PET-OMAD-S+D3(BJ) (machine-learned potential) run on 3R-molybdenum diselenide, -0.75% uniaxial strain along [11-20] finished: lowest optical phonon frequency at Γ (imaginary shown as negative) = 169.0 1/cm
r²SCAN run on CdSnO3 (cadmium metastannate) (space group R3c) finished: lowest optical phonon frequency at Γ (imaginary shown as negative) = 94.34 1/cm, isotropic average of the lattice thermal conductivity tensor at room temperature = 7.456 W/m·K, lattice contribution to the thermal conductivity normal to the c axis at room temperature = 7.581 W/m·K, c-axis κ_lat at room temperature = 7.206 W/m·K, directionally averaged lattice thermal conductivity at room temperature without isotope scattering = 7.527 W/m·K